| Crystal | Space group | Theory | Remark | Result |
|---|---|---|---|---|
| TiVInC | P-3m1 | r²SCAN | the magnetic order is undecided | largest atomic moment 0.25 μB; magnetisation 0.06 T; size of the spin polarisation at Fermi level 28 %; lead of parallel spins over the best other order 0.0 meV per magnetic atom |
| Cr₂Te₄V | C2/m | r²SCAN | - | largest atomic moment 3.32 μB; magnetisation 0.60 T; size of the spin polarisation at Fermi level 98 %; lead of parallel spins over the best other order 14 meV per magnetic atom |
| Co₂Y₂Zn | Immm | r²SCAN | - | largest atomic moment 1.43 μB; magnetisation 0.26 T; size of the spin polarisation at Fermi level 16 %; lead of parallel spins over the best other order 24 meV per magnetic atom |
| Zr2MnB2 | P4/mbm | r²SCAN | - | largest atomic moment 3.09 μB; magnetisation 0.00 T; size of the spin polarisation at Fermi level 0.00 %; lead of parallel spins over the best other order -60 meV per magnetic atom |
| Ba₄Ir₃O₁₀ | P2₁/c | r²SCAN | the magnetic order is undecided | largest atomic moment 0.20 μB; magnetisation 0.05 T; size of the spin polarisation at Fermi level 94 %; lead of parallel spins over the best other order -1 meV per magnetic atom |
| Fe₂Ga₃Mn₄ | I4/mmm | r²SCAN | - | largest atomic moment 3.66 μB; magnetisation 0.00 T; size of the spin polarisation at Fermi level 0.00 %; lead of parallel spins over the best other order -77 meV per magnetic atom |
| Co5Al4Ge | P4/mmm | r²SCAN | the magnetic order is undecided | largest atomic moment 0.82 μB; magnetisation 0.00 T; size of the spin polarisation at Fermi level 0.00 % |
| F₇V₂ | C2/c | r2SCAN+U | - | largest atomic moment 1.52 μB; magnetisation 0.00 T; lead of parallel spins over the best other order -2 meV per magnetic atom |